Relaxed structures from a DFT study of Al on Ga's site next to interstitial N in GaN (P63mc)

They can include metastable forms, forms that only their symmetry keeps from distorting, and reference structures, such as a clean host or a free molecule. Many lattices were held, and may come from another functional. Learned potentials proposed many of the starting structures, and made any amorphous part.

A supercell with the defect (1 Al, 35 Ga and 37 N atoms, charge +3), relaxed in r2SCAN:
73
Lattice="-7.9599 2.7574 5.1846 7.9599 -2.7574 5.1846 4.7759 8.2721 5.1846" pbc="T T T"
N -0.003 1.85 1.942
Ga -1.577 0.92 2.605
Ga 1.592 1.325 2.771
N 6.38 -1.842 4.541
N -1.602 0.924 4.544
N 4.787 0.921 4.534
N -0.002 3.681 4.524
N 3.188 3.68 4.531
N 1.592 0.932 4.615
N -3.19 3.673 4.551
Ga 4.828 -0.887 5.201
Ga -3.203 1.841 5.163
Ga 6.377 1.846 5.175
Ga -0.047 1.87 5.192
Ga 3.24 1.86 5.191
Ga -1.596 4.588 5.182
Ga 1.591 4.587 5.176
Ga 4.778 4.609 5.159
Ga 3.188 7.349 5.16
N 6.371 7.352 6.269
N 4.818 -0.909 7.129
N -3.172 1.836 7.13
N 3.218 1.839 7.119
N -0.011 1.87 7.12
N 6.351 1.859 7.123
N -4.769 4.593 7.126
N -1.602 4.598 7.129
N 1.593 4.588 7.126
N 4.767 4.598 7.125
N 7.96 4.586 7.128
N -0.014 7.325 7.121
N 3.168 7.355 7.128
N 6.361 7.348 7.392
Ga 1.598 1.027 7.681
Ga 0.1 9.139 7.682
Ga -1.542 0.926 7.779
Ga 4.792 0.922 7.789
Ga 7.926 0.972 7.762
Ga 3.16 3.646 7.769
Ga 9.558 3.621 7.772
Ga -3.171 3.679 7.78
Ga -0.012 3.704 7.781
Ga 6.358 3.677 7.779
Ga -1.6 6.42 7.788
Ga 1.544 6.412 7.771
Ga -4.759 6.459 7.77
Ga 4.424 6.239 7.958
Ga 8.313 6.23 7.959
Al -1.591 10.111 9.539
N 1.592 0.932 9.651
N 0 3.676 9.726
N 3.182 3.67 9.715
N 6.366 3.668 9.717
N 9.556 3.672 9.718
N -1.595 6.444 9.733
N 1.585 6.433 9.717
N -3.197 9.19 9.651
N 0.01 9.183 9.652
N 4.763 6.429 9.802
N 7.975 6.427 9.803
Ga 0.012 1.841 10.345
Ga 3.177 1.829 10.344
Ga -0.008 7.358 10.345
Ga 4.778 4.538 10.376
Ga 7.954 4.536 10.378
Ga 1.589 4.59 10.353
Ga 3.132 7.38 10.383
Ga 6.369 7.352 10.411
N 1.594 4.573 12.305
N 4.781 4.572 12.304
N 3.148 7.367 12.314
N 6.37 7.354 12.446
Ga 4.686 6.386 12.865

A supercell with the defect (1 Al, 35 Ga and 37 N atoms, charge +3), relaxed in HSE06:
73
Lattice="-7.9599 2.7574 5.1846 7.9599 -2.7574 5.1846 4.7759 8.2721 5.1846" pbc="T T T"
N -0.004 1.854 1.941
Ga -1.577 0.919 2.605
Ga 1.592 1.376 2.782
N 6.38 -1.842 4.541
N -1.6 0.923 4.544
N 4.787 0.92 4.534
N -0.003 3.682 4.523
N 3.188 3.68 4.53
N 1.592 0.937 4.608
N -3.19 3.673 4.551
Ga 4.83 -0.887 5.204
Ga -3.202 1.84 5.159
Ga 6.376 1.847 5.173
Ga -0.049 1.871 5.194
Ga 3.242 1.86 5.192
Ga -1.597 4.589 5.181
Ga 1.591 4.586 5.174
Ga 4.778 4.611 5.155
Ga 3.19 7.347 5.156
N 6.371 7.352 6.31
N 4.82 -0.91 7.13
N -3.167 1.834 7.13
N 3.218 1.836 7.117
N -0.007 1.872 7.119
N 6.348 1.863 7.123
N -4.769 4.596 7.125
N -1.603 4.598 7.13
N 1.593 4.588 7.126
N 4.763 4.597 7.125
N 7.963 4.583 7.128
N -0.017 7.326 7.12
N 3.163 7.354 7.128
N 6.363 7.346 7.415
Ga 1.599 1.026 7.68
Ga 0.101 9.14 7.683
Ga -1.531 0.927 7.778
Ga 4.792 0.921 7.788
Ga 7.919 0.98 7.76
Ga 3.156 3.636 7.766
Ga 9.562 3.612 7.77
Ga -3.172 3.678 7.781
Ga -0.013 3.704 7.779
Ga 6.356 3.679 7.78
Ga -1.601 6.421 7.786
Ga 1.534 6.413 7.768
Ga -4.752 6.465 7.768
Ga 4.378 6.214 7.969
Ga 8.359 6.204 7.97
Al -1.591 10.11 9.533
N 1.592 0.928 9.648
N -3.193 9.191 9.649
N -0.001 3.677 9.726
N 3.182 3.669 9.713
N 6.366 3.67 9.717
N 9.556 3.672 9.716
N -1.596 6.445 9.733
N 1.585 6.433 9.716
N 0.008 9.185 9.65
N 4.758 6.427 9.797
N 7.98 6.425 9.798
Ga 0.015 1.84 10.34
Ga 3.176 1.827 10.34
Ga -0.009 7.36 10.341
Ga 4.778 4.536 10.377
Ga 7.954 4.535 10.379
Ga 1.589 4.589 10.35
Ga 3.131 7.382 10.385
Ga 6.369 7.353 10.396
N 1.595 4.569 12.304
N 4.782 4.575 12.302
N 3.148 7.367 12.314
N 6.371 7.355 12.435
Ga 4.688 6.387 12.865

A supercell with the defect (1 Al, 35 Ga and 37 N atoms, charge +3), relaxed in PBEsol:
73
Lattice="-7.9599 2.7574 5.1846 7.9599 -2.7574 5.1846 4.7759 8.2721 5.1846" pbc="T T T"
N -0.003 1.852 1.943
Ga -1.576 0.92 2.606
Ga 1.592 1.319 2.769
N 6.38 -1.843 4.543
N -1.6 0.924 4.544
N 4.787 0.921 4.535
N -0.003 3.682 4.525
N 3.188 3.68 4.533
N 1.592 0.932 4.615
N -3.19 3.673 4.552
Ga 4.828 -0.888 5.199
Ga -3.2 1.841 5.165
Ga 6.376 1.847 5.177
Ga -0.048 1.87 5.191
Ga 3.24 1.86 5.19
Ga -1.597 4.588 5.183
Ga 1.59 4.585 5.177
Ga 4.777 4.608 5.162
Ga 3.185 7.349 5.163
N 6.372 7.353 6.251
N 4.819 -0.909 7.128
N -3.171 1.836 7.131
N 3.218 1.84 7.119
N -0.012 1.87 7.12
N 6.351 1.859 7.124
N -4.769 4.593 7.126
N -1.602 4.598 7.13
N 1.592 4.586 7.126
N 4.767 4.598 7.126
N 7.96 4.585 7.129
N -0.013 7.323 7.121
N 3.168 7.356 7.129
N 6.361 7.348 7.387
Ga 1.598 1.031 7.679
Ga 0.104 9.137 7.68
Ga -1.543 0.925 7.781
Ga 4.792 0.922 7.79
Ga 7.927 0.973 7.765
Ga 3.16 3.648 7.771
Ga 9.558 3.622 7.774
Ga -3.171 3.68 7.782
Ga -0.012 3.704 7.782
Ga 6.358 3.677 7.781
Ga -1.6 6.421 7.789
Ga 1.546 6.41 7.772
Ga -4.761 6.458 7.772
Ga 4.431 6.244 7.956
Ga 8.306 6.233 7.957
Al -1.591 10.11 9.529
N 1.592 0.943 9.65
N -0.001 3.678 9.727
N 3.182 3.67 9.716
N 6.366 3.668 9.718
N 9.555 3.671 9.719
N -1.595 6.445 9.734
N 1.585 6.431 9.718
N -3.206 9.185 9.65
N 0.019 9.177 9.651
N 4.763 6.429 9.803
N 7.975 6.427 9.804
Ga 0.011 1.843 10.347
Ga 3.179 1.83 10.346
Ga -0.008 7.355 10.347
Ga 4.777 4.538 10.375
Ga 7.954 4.535 10.377
Ga 1.589 4.589 10.354
Ga 3.131 7.38 10.381
Ga 6.369 7.352 10.409
N 1.594 4.574 12.306
N 4.781 4.571 12.304
N 3.148 7.367 12.313
N 6.371 7.354 12.446
Ga 4.684 6.384 12.863

A supercell with the defect (1 Al, 35 Ga and 37 N atoms, charge +3), relaxed in RPBE:
73
Lattice="-7.9599 2.7574 5.1846 7.9599 -2.7574 5.1846 4.7759 8.2721 5.1846" pbc="T T T"
N -0.003 1.847 1.941
Ga -1.575 0.919 2.606
Ga 1.592 1.313 2.771
N 6.379 -1.843 4.542
N -1.603 0.924 4.544
N 4.787 0.921 4.533
N -0.002 3.682 4.523
N 3.189 3.681 4.532
N 1.592 0.929 4.62
N -3.19 3.673 4.553
Ga 4.828 -0.887 5.2
Ga -3.205 1.841 5.165
Ga 6.377 1.846 5.175
Ga -0.049 1.871 5.191
Ga 3.24 1.861 5.189
Ga -1.595 4.588 5.182
Ga 1.591 4.585 5.175
Ga 4.779 4.61 5.161
Ga 3.188 7.349 5.162
N 6.372 7.353 6.254
N 4.82 -0.907 7.13
N -3.175 1.838 7.129
N 3.221 1.84 7.119
N -0.013 1.872 7.12
N 6.35 1.859 7.123
N -4.769 4.588 7.124
N -1.602 4.599 7.129
N 1.594 4.586 7.125
N 4.77 4.601 7.124
N 7.957 4.587 7.127
N -0.014 7.323 7.121
N 3.17 7.358 7.127
N 6.361 7.348 7.392
Ga 1.597 1.033 7.678
Ga 0.105 9.137 7.68
Ga -1.545 0.927 7.781
Ga 4.793 0.922 7.792
Ga 7.927 0.97 7.761
Ga 3.163 3.649 7.769
Ga 9.555 3.621 7.772
Ga -3.171 3.679 7.78
Ga -0.012 3.706 7.782
Ga 6.358 3.677 7.779
Ga -1.599 6.42 7.79
Ga 1.549 6.411 7.77
Ga -4.761 6.456 7.77
Ga 4.435 6.246 7.958
Ga 8.302 6.236 7.959
Al -1.591 10.11 9.523
N 1.592 0.933 9.654
N 0 3.676 9.727
N 3.182 3.669 9.715
N 6.367 3.668 9.717
N 9.557 3.672 9.718
N -1.595 6.444 9.735
N 1.585 6.433 9.717
N -3.198 9.19 9.654
N 0.011 9.182 9.655
N 4.765 6.431 9.808
N 7.971 6.429 9.808
Ga 0.012 1.839 10.346
Ga 3.177 1.828 10.345
Ga -0.009 7.358 10.346
Ga 4.778 4.537 10.375
Ga 7.955 4.536 10.376
Ga 1.59 4.589 10.352
Ga 3.131 7.381 10.381
Ga 6.369 7.352 10.418
N 1.595 4.572 12.304
N 4.782 4.57 12.304
N 3.145 7.369 12.314
N 6.37 7.354 12.454
Ga 4.681 6.384 12.862
